Computed values

With RPBE on rescaled rev-vdW-DF2 geometries, we obtain for an adsorbed layer of atomic fluorine on the Al-terminated NiAl(100) surface (F areal density 10.6 atoms nm⁻²) (remark: the same calculation in rev-vdW-DF2 missed its lab check on pure metals; the clean slab may be magnetic; metastable, as a structure with a displaced host atom lies lower) a mean adsorption energy per F atom (F taken from gaseous HF minus ½ H2, negative if exothermic) of -1.74 eV.